Crystal	Space group	Method	Remark	Unit-cell edge length a [Å]	Unit-cell parameter b [Å]	c lattice constant [Å]	Angle β between lattice vectors a and c [°]
K3Cr2P3S12	P21/c	optB86b-vdW	it relaxed far from the starting structure	9.672	11.908	19.301	113.59